{"formula": "tetragonal LiAgAl2Te4", "sg": "I-4", "xc": "r2SCAN+rVV10", "distance to the convex hull [meV atom⁻¹]": 0.0, "atomisation energy per atom [eV atom⁻¹]": 3.40, "volumetric mass density [g/cm^3]": 4.72, "SOC-corrected formation energy [eV atom⁻¹]": -0.603}